{"compound": "gas-phase reaction MoO2F2 + SiH4 → MoO2HF + SiH3F", "method": "PBE0-D3(BJ)", "remark": "not checked against measurements", "reaction enthalpy change, ΔH_rxn (298 K) [kJ mol⁻¹]": 13.3, "reaction entropy ΔSr (298 K, 1 bar) [J/(mol K)]": 21}
{"compound": "homogeneous gas reaction in which Ir(CH2CHCH2)(CO)2 oxidatively adds Si2H6 to afford Ir(CH2CHCH2)(SiH3)2(CO)2", "method": "ωB97M-V//ωB97X-D3(BJ)", "remark": "this method missed its lab check on transition metals' reaction enthalpies", "enthalpy change from reactants to products at 298 K [kJ mol⁻¹]": -127.9, "ΔG of reaction at 100 °C and 1 bar [kJ mol⁻¹]": -62.4, "ΔG of reaction at 200 °C and 1 bar [kJ mol⁻¹]": -44.6, "ΔG of reaction at 300 °C and 1 bar [kJ mol⁻¹]": -27.0, "ΔG of reaction at 400 °C and 1 bar [kJ mol⁻¹]": -9.5}
{"compound": "the gas-phase reaction Si(CH3)3(N(CH3)2) + cyclo[CH2SiH2CH2SiH2] → Si(CH3)3(CH2SiH2CH2SiH2N(CH3)2)", "system": "second reactant: a molecular model of a carbosilane ring of two Si; surface modeled: a low-k organosilicate", "method": "r2SCAN-D4//ωB97X-D3(BJ)", "remark": "not checked against measurements", "enthalpy change from reactants to products at 298 K [kJ mol⁻¹]": -91.4}
{"compound": "gas-phase reaction MoI3 → MoI2 + I", "method": "ωB97M-V//PBE0-D3(BJ)", "remark": "not checked against measurements", "molar enthalpy of reaction at 298 K [kJ mol⁻¹]": 229.1}
{"compound": "the gas-phase ligand exchange In(CH3)3 + Si2H6 → InH(CH3)2 + CH3SiH2SiH3", "method": "PW6B95-D3(BJ)//ωB97X-D3(BJ)", "remark": "not checked against measurements", "enthalpy change from reactants to products at 298 K [kJ mol⁻¹]": -19.2}
{"compound": "gas-phase reaction cyclo[CH(CH3)CH2CH2CH2CH2CH2] → cyclo[CH(CH3)CH2CH2CHCHCH2] + H2", "method": "ωB97M(2)//PBE0-D3(BJ)", "remark": "not checked against measurements", "molar enthalpy of reaction at 298 K [kJ mol⁻¹]": 124.4}
{"compound": "the gas-phase reaction BHBr2 → BBr2 + H", "method": "r2SCAN-D4//PBE0-D3(BJ)", "remark": "not checked against measurements", "molar enthalpy of reaction at 298 K [kJ mol⁻¹]": 409.2}
{"compound": "gas-phase reaction SiMe3(O2CH) → SiHMe3 + CO2", "method": "ωB97M-V//PBE0-D3(BJ)", "remark": "not checked against measurements", "reaction enthalpy change, ΔH_rxn (298 K) [kJ mol⁻¹]": 87.9, "free energy change ΔG for the reaction at 298 K, 1 bar [kJ mol⁻¹]": 47, "free energy change ΔG for the reaction at 500 K, 1 bar [kJ mol⁻¹]": 19, "free energy change ΔG for the reaction at 700 K, 1 bar [kJ mol⁻¹]": -9}
{"compound": "gas-phase reaction Ru(MeCp)2 → Ru(cyclo[C(CH2)CHCHCHCH])(MeCp) + H", "method": "ωB97M-V//PBE0-D3(BJ)", "remark": "not checked against measurements", "molar enthalpy of reaction at 298 K [kJ mol⁻¹]": 387.2}
{"compound": "reaction of MoO2Cl2 with Si2H6 to form MoO2(SiH3)Cl and SiH3Cl in the gas phase", "method": "ωB97M-V//ωB97X-D3(BJ)", "remark": "not checked against measurements; a species has a lower, rearranged form", "enthalpy change from reactants to products at 298 K [kJ mol⁻¹]": 13.2, "ΔG of reaction at 100 °C and 1 bar [kJ mol⁻¹]": 8.1, "ΔG of reaction at 200 °C and 1 bar [kJ mol⁻¹]": 7.1, "ΔG of reaction at 300 °C and 1 bar [kJ mol⁻¹]": 6.2, "ΔG of reaction at 400 °C and 1 bar [kJ mol⁻¹]": 5.5}
{"compound": "gas-phase reaction CH3NCHC(CH2)OH → CH3NCHCCH + H2O", "method": "optB88-vdW//PBE0-D3(BJ)", "remark": "not checked against measurements", "molar enthalpy of reaction at 298 K [kJ mol⁻¹]": 163.6}
{"compound": "gas-phase reaction Co(CO)3(NO) → Co(CO)3 + NO", "method": "ωB97M-V//PBE0-D3(BJ)", "remark": "not checked against measurements; spin-contaminated", "molar enthalpy of reaction at 298 K [kJ mol⁻¹]": 151.3}
{"compound": "gas-phase reaction Cu(hfac)2 → Cu(CF3C(O)CHCO)(hfac) + CF3", "system": "hfac: hexafluoroacetylacetonate", "method": "rev-vdW-DF2//PBE0-D3(BJ)", "remark": "not checked against measurements", "molar enthalpy of reaction at 298 K [kJ mol⁻¹]": 269.7}
{"compound": "the gas-phase reaction Cr(acac)3 + H2O → Cr(OH)(acac)2 + Hacac", "system": "acac: acetylacetonato", "method": "PBE0-D3(BJ)", "remark": "not checked against measurements", "reaction enthalpy change, ΔH_rxn (298 K) [kJ mol⁻¹]": 126.1, "reaction entropy ΔSr (298 K, 1 bar) [J/(mol K)]": 73}
{"compound": "oxidative addition reaction Rh(Me-amd)(CO)(g) + H2O(g) → RhH(Me-amd)(OH)(CO)(g)", "system": "Me-amd: N,N'-dimethylacetamidinate", "method": "r2SCAN-D4//ωB97X-D3(BJ)", "remark": "the same calculation in ωB97M-V missed its lab check on transition metals' reaction enthalpies", "enthalpy change from reactants to products at 298 K [kJ mol⁻¹]": -66.9}
{"compound": "the gas-phase reaction VOCl3 + H2O → VOCl2(OH) + HCl", "method": "ωB97M(2)//PBE0-D3(BJ)", "remark": "not checked against measurements", "reaction enthalpy change, ΔH_rxn (298 K) [kJ mol⁻¹]": 10.7}
{"compound": "gas-phase reaction Si(CH3)3(OCH3) + Si(NH2)4 → Si(CH3)3(NHSi(NH2)3) + CH3OH", "system": "second reactant: a molecular model of an amino group; surface modeled: silicon nitride", "method": "CCSD(T)//ωB97X-D3(BJ)", "remark": "not checked against measurements", "enthalpy change from reactants to products at 298 K [kJ mol⁻¹]": 35.8}
{"compound": "the gas-phase reaction GaMe2Cl + H2O → GaMeCl(OH) + CH4", "method": "ωB97M-V//PBE0-D3(BJ)", "remark": "not checked against measurements", "reaction enthalpy change, ΔH_rxn (298 K) [kJ mol⁻¹]": -68.6, "free energy change ΔG for the reaction at 298 K, 1 bar [kJ mol⁻¹]": -64, "free energy change ΔG for the reaction at 500 K, 1 bar [kJ mol⁻¹]": -62, "free energy change ΔG for the reaction at 700 K, 1 bar [kJ mol⁻¹]": -60}
{"compound": "gas-phase reaction Ge(OiPr)4 + H2O → Ge(OH)(OiPr)3 + iPrOH", "method": "r2SCAN-D4//PBE0-D3(BJ)", "remark": "not checked against measurements", "reaction enthalpy change, ΔH_rxn (298 K) [kJ mol⁻¹]": 6.0}
{"compound": "the gas-phase silylation SiH2Cl2 + SiH4 → SiH3SiHCl2 + H2", "method": "r2SCAN-D4//ωB97X-D3(BJ)", "remark": "not checked against measurements", "enthalpy change from reactants to products at 298 K [kJ mol⁻¹]": 7.6}
{"compound": "gas-phase reaction RuF5 → RuF4 + F", "method": "r2SCAN+rVV10//PBE0-D3(BJ)", "remark": "not checked against measurements", "molar enthalpy of reaction at 298 K [kJ mol⁻¹]": 302.5}
{"compound": "the gas-phase oxidative addition Pt(CH3)2 + CH3OH → PtH(CH3O)(CH3)2", "method": "ωB97M-V//ωB97X-D3(BJ)", "remark": "this method missed its lab check on transition metals' reaction enthalpies", "enthalpy change from reactants to products at 298 K [kJ mol⁻¹]": -0.2, "ΔG of reaction at 100 °C and 1 bar [kJ mol⁻¹]": 58.8, "ΔG of reaction at 200 °C and 1 bar [kJ mol⁻¹]": 75.0, "ΔG of reaction at 300 °C and 1 bar [kJ mol⁻¹]": 91.0, "ΔG of reaction at 400 °C and 1 bar [kJ mol⁻¹]": 107.0}
{"compound": "gas-phase protolysis Ru(EtCp)(dmpd) + HCOOH → Ru(EtCp)(HCOO) + Hdmpd", "system": "Hdmpd: 2,4-dimethyl-1,3-pentadiene, dmpd: 2,4-dimethylpentadienyl", "method": "r2SCAN-D4//ωB97X-D3(BJ)", "remark": "the same calculation in ωB97M-V missed its lab check on transition metals' reaction enthalpies", "enthalpy change from reactants to products at 298 K [kJ mol⁻¹]": 113.3}
{"compound": "gas-phase reaction Ru(EtCp)Me(CO)2 + H2 → Ru(EtCp)H(CO)2 + CH4", "method": "CCSD(T)//PBE0-D3(BJ)", "remark": "not checked against measurements", "reaction enthalpy change, ΔH_rxn (298 K) [kJ mol⁻¹]": -80.8}